Calculated properties

According to LDA, the (11-20) surface of YH2Cl in P6/mmm (3.8 Å film) has a conduction band minimum below the vacuum level of 3.69 eV.

According to PBEsol, a (010) slab of NbFeP in Pnma (d_slab = 5.3 Å) has a workfunction of 4.47 eV.

At the PBEsol level, a (101) slab of Pt5Zn in P4/mmm (d_slab = 10.7 Å) shows a surface energy of 1.99 J/m².

According to r2SCAN, the (10-11) surface of RhCo2Al4 in R-3m (10.4 Å film) has a surface energy of 1.95 J/m².

According to PET-OMAD-S (machine-learned potential), La2Y2AlGa3 in P-4m2 has a K0 of 61 GPa.

According to WC, a (001) film of Zr3As2 (about 10 Å thick, with Ta for the outermost Zr) has a workfunction of 3.79 eV.

At the LDA level, a Ge substitutional on Sb in Zr5Ga2Sb in Fmmm (1 out of 4) (remark: doubtful: it includes the strain energy of another functional's geometry) shows a substitution energy of 0.28 eV.

At the PET-OMAD-S (machine-learned potential) level, MgCd5S2Se4 in Cm shows a volume of 26.6 Å³ per atom.

According to HSE06, a neutral Te vacancy in ZnTe2V2O10 in P-1 (30-atom cell) has a calculated max. energy gap near EF of 2.802 eV and a calculated HOMO-LUMO energy gap ΔEHL of 2.802 eV.

At the r2SCAN level, V3Mn2Co in P4/mmm (remark: doubtful) shows an a-axis lattice constant of 2.942 Å and a lattice parameter c of 8.692 Å.

At the r2SCAN level, a (110) slab of TiV2Mo in F-43m (d_slab = 4.3 Å) shows a workfunction of 4.45 eV.

At the PBEsol level, the (11-20) surface of Ta2AlC MAX phase in P63/mmc (6.1 Å film) (remark: doubtful) shows a near-Fermi-level density of states (DOS, window half-width ≈ 0.2 eV) of 0.579 states/eV per atom.

According to HSE06, Al substituting for Si in LaAuZn2Si in C2 (1 in 5) (remark: doubtful: it includes the strain energy of another functional's geometry) has a substitution energy of 0.33 eV.

At the r2SCAN level, a neutral Au-on-Ge antisite in La2AuGe in P21/m (32-atom cell, from the pure elements) shows a defect formation enthalpy ΔHf of 0.13 eV.

According to LDA, a Pb substitutional on Al (site 2 of 6) in Al6BAs7 in R3m (1 out of 24) (remark: doubtful) has a calculated max. energy gap near EF of 0.265 eV.

At the HSE06 level, a neutral missing W atom (site 3 of 3) in TaVW4Mo2 in P-4m2 (32-atom supercell) shows a near-Fermi-level density of states (DOS, window half-width ≈ 0.4 eV) of 0.467 states/eV per atom.

At the r²SCAN+D3(BJ) level, W2Se3Te in P2/m shows a hole effective mass mh* harmonically averaged over directions of 0.949 m₀.

At the rev-vdW-DF2 level, a (110) slab of BaSrTe2 in P4/mmm (d_slab = 13.6 Å) shows a calculated band gap of 1.70 eV.

At the MACE-MPA-0 (machine-learned potential) level, Co7Pd3 in P-6m2 shows a C44 of 67.06 GPa and a polycrystalline Poisson's ratio ν (Hill average) of 0.306.

At the PBE0 level, Rb2CuAuI2Br4 in Fmmm (remark: doubtful: it includes the strain energy of another functional's geometry) shows an energy of mixing ΔE_mix (reference states: Rb2CuAuI6 and Rb2CuAuBr6, both in space group I4/mmm) of -1.173 meV/atom.

According to r2SCAN, Mo2AsP in P-6m2 has an a-axis lattice constant of 3.283 Å and a lattice parameter c of 6.534 Å.

At the PBEsol level, a neutral Cu vacancy in RuCuZn2 in P4/mmm (32-atom cell, from the pure elements) shows a defect formation enthalpy ΔHf of 1.01 eV.

At the PBEsol level, Ge substituting for As (site 2 of 2) in Nb4AsP3 in Cm (1 in 4) shows a near-Fermi-level density of states (DOS, window half-width ≈ 0.4 eV) of 0.372 states/eV per atom.

At the HSE06 level, a neutral Ga-on-Te antisite defect in Y4GaTeSe2 in P2/m (32-atom supercell) shows a near-Fermi-level density of states (DOS, window half-width ≈ 0.4 eV) of 0.284 states/eV per atom.

According to HSE06, a (010)-cut slab of CuInS2 (roughly 8 angstroms thick, using the ordered phase's crystallographic axes, outermost sulfur atoms replaced by selenium) has a calculated minimum direct band gap of 1.854 eV.

According to HSE06, Ti8Nb8Mo15Pb in Immm has a near-Fermi-level density of states (DOS, window half-width ≈ 0.4 eV) of 0.869 states/eV per atom.

At the r2SCAN level, a (11-20) slab of SrAs in P-6m2 (d_slab = 7.2 Å) (remark: doubtful) shows a near-Fermi-level density of states (DOS, window half-width ≈ 0.2 eV) of 0.443 states/eV per atom.

At the PET-OMat-S (machine-learned potential) level, the (010) surface of AgSnCrSe3 in Cmcm (14.4 Å film) shows a surface energy of 0.16 J/m².

According to PBEsol, an Al substitutional on Ga in FeCo5Ga2 in I4/mmm (1 out of 8) has a substitution energy of -0.49 eV.

According to r2SCAN, a Mn substitutional on Ir (next to 8 Ir and 4 Rh) in VIr6Rh in P4/mmm (1 out of 24) has an a-axis lattice constant of 3.823 Å, a lattice parameter c of 7.628 Å, an average of the 12 shortest interatomic distances from the doping site of 2.719 Å and a volume change per atom of -0.089 %.

At the HISS level, a (11-20) slab of Li2BaSrSb2 in P-3m1 (d_slab = 4.8 Å) (remark: doubtful: it includes the strain energy of another functional's geometry) shows a surface energy of 0.57 J/m².

At the AM05 level, a La substitutional on Sc (14-fold site) in Sc3Se in Pnma (1 out of 24) shows a near-Fermi-level density of states (DOS, window half-width ≈ 0.4 eV) of 1.123 states/eV per atom.